Simulation summary

an interstitial O2 molecule in amorphous In2O3 was studied in HSE06 (remark: a learned potential made the glass; not checked against measurements, and a related check on crystals missed), where its standard deviation over sites beside voids of the effective correlation energy U equals 0.59 eV.
A C atom (in a molecule with no bond to the surface; bonded to 2 H, N and C; one of 4 alike) of intact adsorbed Hf(NEtMe)4 on α-cristobalite SiO2(101) with 4.9 single silanols per nm² (coverage 0.61 per nm²) was studied in r²SCAN ΔSCF on r²SCAN+rVV10 geometries (remark: not checked against measurements; at best metastable, as a reacted form is lower), where its C 1s core-level shift with respect to C bound to 2 H, N and C in gaseous TEMAH equals 0.08 eV, its initial-state part of the C 1s shift (relative to C bonded to 2 H, N and C in gaseous Hf(NEtMe)4) equals 0.59 eV and its final-state (screening) part of the C 1s shift (relative to C bonded to 2 H, N and C in gaseous Hf(NEtMe)4) equals -0.51 eV.
Within r²SCAN+rVV10//rev-vdW-DF2, the reaction TiF4* + H* → TiF3* + HF* on Si-terminated C49-TiSi2(021) (axes a < c < b) (remark: the same calculation in rev-vdW-DF2 missed its lab check; only an estimate, as no saddle converged) is found to have an activation energy Ea (reference: reactants adsorbed separately) of 1.84 eV.
cubic elemental tantalum (Im-3m) (constant hydrostatic P = 8 GPa, tension ∥ [111], other σij relaxed, σ and ε referenced to the state under P alone) was studied in PBEsol (remark: past the first instability in r2SCAN), where its true stress at 37.5% tensile strain equals 34.2 GPa and its true stress at 40% tensile strain equals 32.3 GPa.
gaseous MoO2Br (name: bromodioxomolybdenum) was studied in ωB97M-V//ωB97X-D3(BJ) (remark: not checked against measurements), where its VIE equals 9.60 eV and its adiabatic ionization energy (AIE) equals 9.31 eV.
Within rev-vdW-DF2, MoF2 adsorbed on Mo(110) is found to have a Bader charge on the adsorbate (net) of -0.73 e, a ΔΦ_ads at an area of 1.12 nm² per adsorbate of -0.10 eV and a highest unscaled harmonic adsorbate frequency ω_max of 502 cm^-1.
A Ga atom (bonded to 4 O; 3.41 Å from the defect) at an O vacancy holding one H (charge -1; as H on metal; the missing O was bonded to 1 In and 2 Zn; nearest metals Zn at 1.9 Å, In at 2.4 Å, Zn at 2.8 Å, Ga at 3.2 Å and Ga at 3.4 Å) in amorphous InGaZnO4 of low density (5.24 g/cm³) was studied in LAK on r²SCAN geometries (remark: such values missed their lab check; a learned potential made the glass; metals trap two of the electrons, and in HSE06 such forms are almost never as stable as charge +1; the sign means little, as η is near 1), where its C_Q (e²qQ/h) of ⁷¹Ga equals 12.6 MHz.
Within HSE06 on r²SCAN geometries, an O atom (bonded to 1 In, 1 Ga and 2 Zn; 3.62 Å from the defect) at interstitial H (charge +1; as a hydroxyl; nearest metals Zn at 2.3 Å, Zn at 2.3 Å, Zn at 2.5 Å, In at 2.6 Å and In at 2.7 Å) in amorphous oxide with a metal composition of In:Ga:Zn = 3:1:2 (remark: such values missed their lab check; a learned potential made the glass) is found to have a ¹⁷O NMR quadrupolar coupling parameter C_Q of -3.86 MHz.
F bound to the Pt vacancy in cubic platinum dialuminide (Fm-3m) (F adjacent to 2 Al) was studied in RPBE on rescaled r²SCAN geometries (remark: not checked against measurements; a lower, broken-up form of the interstitial isn't counted), where its Eb of interstitial F to the vacancy (no ZPE, Eb > 0 for attraction) equals 2.21 eV and its zero-point-corrected vacancy binding energy E_bind of interstitial F (ZPE from r2SCAN, positive when binding is favorable) equals 2.22 eV.
chlorine at a Σ3 (112)[1-10] symmetrical tilt grain boundary in face-centered cubic iridium (replacing Ir, 5.52 solute atoms per nm²) was studied in PBEsol + Landauer transport (remark: the same calculation in r2SCAN missed its lab check on pure metals' clean boundaries; may not be converged), where its ΔγGB (specific resistance change from the clean GB) equals 0.23 fΩ m², its Sharvin-corrected specific resistance equals 0.793 fΩ m², its mean probability of electron backscattering at the interface equals 61.5 % and its Landauer–Büttiker conductance per unit area equals 0.7757 ×10¹⁵ S/m².
Within scalar-relativistic Hartree-Fock, an isolated pair of neutral Cl and Ta atoms (lowest electronic state found, spin-unrestricted) (remark: unlike r2SCAN's) is found to have a net unpaired electron count at an internuclear distance of 1.2 Å of 2, a net unpaired electron count at an internuclear distance of 1.3 Å of 2, a net unpaired electron count at an internuclear distance of 1.4 Å of 2, a net unpaired electron count at an internuclear distance of 1.5 Å of 2, a net unpaired electron count at an internuclear distance of 1.6 Å of 2 and a net unpaired electron count at an internuclear distance of 1.8 Å of 2.
A Ga atom (neighbours O at 1.83, 1.84, 1.84 and 1.92 Å; nearest metal Zn at 2.74 Å) in amorphous ternary oxide containing gallium and zinc in a mole ratio of 1 to 1 (pristine, quenched model 2) was studied in r²SCAN ΔSCF (remark: not checked against measurements; a learned potential made the glass), where its core-electron binding energy shift ΔCEBE of Ga 2p from the Ga mean in the defect-free film equals 0.05 eV.
the 180° wall between polar domains on the (31-40) plane of wurtzite ZnO (IDB* inversion domain boundary, kinks every 3½ unit cells, wall step by motion of these kinks, biaxial strain of +4% normal to the c axis) was studied in r²SCAN (remark: not checked against measurements), where its domain wall energy density equals 134.3 mJ/m², its domain-wall migration barrier per unit area equals 32.5 mJ/m² and its ΔP (across the wall) equals 135.1 μC cm⁻².
Within DD-PBE0, a self-trapped-hole peroxide center with net charge +2 in amorphous In-Zn mixed oxide ([In]:[Zn] = 1:3) (on atoms within a few Å of an O site at the top of the valence band, originally bonded to Zn at 1.90 Å, Zn at 1.92 Å, Zn at 2.01 Å, Zn at 2.06 Å, Fermi level at the conduction band minimum, against the perfect film) (remark: a learned potential made the glass; not checked against measurements, and a related check on crystals missed; one site in one model) is found to have a formation energy of the defect in the +2 charge state of 3.70 eV.
Within ωB97X-D3(BJ), the transition state of the gas-phase protolysis WO2Cl2 + N2H4 → WO2(NH2NH)Cl + HCl (singlet path) is found to have an imaginary-mode wavenumber (magnitude) of 559 cm^-1 and a q_Hirshfeld (first reactant fragment) of -0.29 e.
Within r²SCAN+rVV10 on rev-vdW-DF2 geometries, an ordered monolayer of the thiol C2H6S (R-SH → RS* + H*, R = ethyl, H* on a surface anion) on bare monoclinic WO3(001) (1.84 molecules per nm², 1 per cell) (remark: this kind of calculation missed its lab check; such changes were mostly too negative; protons moved, so the layer isn't quite the equation's product) is found to have a coating-induced work function change Δφ from the vacuum level shift under flat-band conditions of -1.33 eV.
Within r²SCAN+rVV10, a freestanding (-111)-oriented monoclinic Hf0.5Zr0.5O2 (P21/c) thin film with a thickness of 5 cation layers (44 Å² in-plane cell with alternate Hf and Zr layers, 4 O removed and 4 NH substituted at each of the two surfaces) (remark: not checked against measurements) is found to have a surface energy (mean of both faces, relative to the crystal and free NH3 and H2O at 0 K) of 3.1 J/m², an E_form referenced to monoclinic P21/c bulk and free molecular NH3 and H2O at 0 K of 843.6 meV per cation and a total-energy change per substitution of NH for O on the bare film, with uptake of NH3 and release of H2O (negative when energetically favoured) of 1.129 eV.
Within rev-vdW-DF2 with spin-orbit coupling, a 3-layer stack of InSe in AbbA BaaB AbbA stacking (stacking notation starts at the bottom, capitals mark anions) (remark: not checked against measurements) is found to have an energy of the top of the valence band measured from the vacuum level on the upper side, at 0.15 of the distance from Γ to K of -5.706 eV, a wavefunction weight on layer 1 from the bottom at the valence band edge Ev of 27 %, a wavefunction weight on layer 2 from the bottom at the valence band edge Ev of 47 %, a wavefunction weight on layer 3 from the bottom at the valence band edge Ev of 27 %, an E_CBM(Γ) − E_vac (top side) of -4.970 eV and a contribution of layer 1 from the bottom to the conduction band minimum of 32 %.
Within r²SCAN on HSE06 geometries, Mg at the Ti position in antiferrodistortive strontium titanium oxide (charge -1, spin 1/2, about C1 symmetry, nucleus: O with 1 Ti at 1.82 Å, 1 Mg at 2.03 Å and 3 Sr at 2.61 to 2.83 Å, 2.94 Å from the atom with the most spin) (remark: this charge is never the stable one; some of the distortion may be the host's own; in a test radical the isotropic part was over 25% off the all-electron value) is found to have an isotropic hyperfine parameter a for ¹⁷O of -6.45 MHz and a ¹⁷O anisotropic HFCC A_aniso (A∥ = A_iso + 2A_aniso) of -5.72 MHz.
dissociative electron capture by gaseous In(O)H to give InO⁻ and atomic hydrogen was studied in PBE0-D3(BJ)//ωB97X-D3(BJ) (remark: not checked against measurements), where its 0 K thermochemical threshold energy equals 0.26 eV.
Within detailed balance with unit sticking on RPBE//rev-vdW-DF2, SiH2I2 on the (111) surface of copper (remark: the same calculation in rev-vdW-DF2 missed its lab check on binding energies; an adsorbate has partly split; some starts fell apart, so it may be short-lived) is found to have a desorption rate constant at 200 °C, log10(k/s⁻¹) of 9.5, a desorption rate constant at 300 °C, log10(k/s⁻¹) of 10.7 and a desorption rate constant at 400 °C, log10(k/s⁻¹) of 11.4.
the gas-phase bond fission of SeF3 yielding SeF2 + F was studied in CCSD(T)//ωB97X-D3(BJ) (remark: not checked against measurements), where its BDE(0 K) equals 2.59 eV.
Within LAK on r²SCAN geometries, an O atom (bonded to 2 Ga and 1 Zn; 2.77 Å from the defect) at an O vacancy (charge 0; the missing O was bonded to 1 In and 2 Ga; nearest metals In at 1.1 Å, Ga at 1.5 Å, Ga at 3.2 Å, Ga at 3.3 Å and Ga at 3.4 Å) in amorphous oxide with a metal composition of In:Ga:Zn = 1:4:1 (remark: such values missed their lab check; a learned potential made the glass; includes a lasting rearrangement of the glass) is found to have a ¹⁷O NMR quadrupolar coupling parameter C_Q of 5.60 MHz.
Within rev-vdW-DF2, the reaction CH3N* → CH2N* + H* on Si-terminated TaSi2(10-12) (remark: the surface itself rearranges) is found to have a C-H bond length in the transition state (breaking bond) of 1.65 Å, a magnitude of the TS imaginary frequency with the slab atoms held fixed of 871 cm^-1, a net adsorbate charge at the transition state from Bader analysis of -1.53 e and a ZPVE correction to the forward barrier height of -0.17 eV.